First-principles data

The recoil ejection of O from the surface of fluorinated m-ZrO₂(001) (7.5 bridging F nm⁻²) (1.07 nm² slab at 0 K, O launched along the outward normal from 1.75 Å below the top atom, 3 bonds to substrate Zr) was studied in r²SCAN, where its mean length of its O-Zr bonds to the surface before the kick equals 2.12 Å, its Bader charge on the kicked O atom before the kick equals -1.32 e and its mean Bader charge ⟨q_Zr⟩ of its bonding partners before the recoil equals 2.67 e.